DFT results

## isolated V adatom on Ni(111)
RPBE results
remark: functionals disagree on its spin
distance to the nearest Ni atom (at its lowest site): 2.25 Å
height above the clean surface's outermost atom (at its lowest site): 1.67 Å
Bader charge (at its lowest site): 0.77 e
magnitude of its Hirshfeld spin moment (at its lowest site): 2.12 μB
energy in the hcp hollow less that in the fcc hollow: -0.031 eV